PBEsol on r²SCAN+rVV10 geometries run on vacuum-separated ZrO2 (111) slab containing 6 cation planes and constructed from the non-centrosymmetric orthorhombic structure (space group Pca2_1), polar axis c, with 1 × (OH⁻ added on the positive face and H⁺ added on the negative face), doped with 1 Al for Zr and 1 interstitial H per 46 Å² cell, dopants in the outermost cation layer at the polarization's positive face (remark: not checked against measurements; sensitive to the arrangement of H) finished: doping-induced shift of the vacuum level at the positive polar face relative to that at the negative polar face = 0.26 eV